DFT results

r2SCAN+rVV10 run on fcc silver(111)/orthorhombic disilicon dinitride oxide (010) interface finished: closest atomic contact across the interface = 2.30 Å, dipole-induced potential shift at the interface = -1.09 eV
r2SCAN+rVV10 run on cubic LaRh2(110)/orthorhombic indium(I) bromide (110) interface finished: closest atomic contact across the interface = 2.54 Å, dipole-induced potential shift at the interface = -1.04 eV
r2SCAN+rVV10 run on fcc gold(111)/orthorhombic ScAlN2(110) [wurtzite (10-10)] interface, coincidence cell 4 finished: closest atomic contact across the interface = 2.22 Å, dipole-induced potential shift at the interface = 1.72 eV
r2SCAN+rVV10 run on P63/mmc Zr(10-10) on R-3m MgCN2(01-12) finished: closest atomic contact across the interface = 2.18 Å, dipole-induced potential shift at the interface = 0.621 eV
r2SCAN+rVV10 run on orthorhombic strontium stannate (001)/cubic silicon(100) interface finished: closest atomic contact across the interface = 1.68 Å
r2SCAN+rVV10 run on cubic vanadium nitride (100)/cubic lead sulfide (100) interface finished: closest atomic contact across the interface = 2.75 Å, dipole-induced potential shift at the interface = 0.334 eV
r2SCAN+rVV10 run on monoclinic Pt3Si(110)/tin selenide (100) [Pnma] interface finished: closest atomic contact across the interface = 2.59 Å, dipole-induced potential shift at the interface = 1.29 eV
r2SCAN+rVV10 run on Mn5Si3-type Y5Si3(0001)/trigonal aluminum phosphate (0001) interface finished: closest atomic contact across the interface = 2.22 Å, dipole-induced potential shift at the interface = -1.11 eV
r2SCAN+rVV10 run on body-centered tetragonal indium(001)/tetragonal AgIn5Se8(001) interface finished: closest atomic contact across the interface = 2.78 Å, dipole-induced potential shift at the interface = -0.661 eV
r2SCAN+rVV10 run on cubic actinium dihydride (111)/hexagonal cadmium selenide (10-10) interface finished: closest atomic contact across the interface = 3.13 Å, dipole-induced potential shift at the interface = -2.17 eV
r2SCAN+rVV10 run on monoclinic gallium oxide (100)/cubic carbon(111) interface finished: closest atomic contact across the interface = 1.41 Å
r2SCAN+rVV10 run on fcc palladium(111)/hexagonal indium nitride (0001)A interface finished: closest atomic contact across the interface = 1.90 Å, dipole-induced potential shift at the interface = 0.465 eV